Simulation summary

(101) face of low cristobalite (SiO2) bearing 4.9 F atoms per nm², etch step (*O)3SiF + HF(g) + NH3(g) → (*O)2SiF2 + *OH + NH3(g) (HF breaking the Si-O back bond, with NH3 as the proton's relay), in-plane cell area of 1.63 nm²; HSE06-D3(BJ)//r²SCAN+rVV10; calculated pre-reaction bandgap of the thin slab with surface states 8.23 eV; position of the slab's highest filled level prior to reaction, with the vacuum level set to zero -10.3 eV; vacuum-aligned LUMO level of the starting slab -2.07 eV; calculated electronic gap of the thin product slab (surface states included, no gas-phase products present) 8.18 eV; E_HOMO of the reacted slab (E_vac = 0, any gas product removed) -10.2 eV; lowest unoccupied eigenvalue of the reacted slab, referenced to the vacuum level, with no gas-phase products present -2.02 eV